oxygen vacancy in amorphous mixed Sn–Zn oxide, metal ratio Sn:Zn = 1:2, averaged across sites by DFT (r2SCAN) (remark: a learned potential made the glass; probably too shallow; leaves out levels buried in the valence band, so may be too shallow; some of its traps are shallow in r2SCAN, and may ionise in a larger cell) => filled Kohn-Sham defect level relative to the conduction band minimum (charge 0) -0.70 eV
oxygen vacancy in amorphous mixed Sn–Zn oxide, metal ratio Sn:Zn = 1:1, O coordination 2 Sn + 2 Zn, mean of 3 sites by hybrid DFT (HSE06) (remark: a learned potential made the glass; probably too shallow; leaves out levels buried in the valence band; some of its traps are shallow in r2SCAN, and may ionise in a larger cell) => filled Kohn-Sham defect level relative to the conduction band minimum (charge 0) -1.20 eV
amorphous aluminum tin zinc oxide (Al:Sn:Zn = 1:2:4 in atomic ratio) with interstitial hydrogen, averaged across sites by DFT (r2SCAN) (remark: a learned potential made the glass; not checked against measurements; leaves out levels buried in the valence band, so may be too shallow; some of its traps are shallow in r2SCAN, and may ionise in a larger cell) => filled Kohn-Sham defect level relative to the conduction band minimum (charge -1, as a hydroxyl beside two trapped electrons) -0.65 eV
an O vacancy in amorphous In-Sn oxide (In:Sn = 9:1), mean over sites by HISS (remark: a learned potential made the glass; leaves out levels buried in the valence band, so may be too shallow; some of its traps are shallow in r2SCAN, and may ionise in a larger cell) => filled Kohn-Sham defect level relative to the conduction band minimum (charge 0) -1.09 eV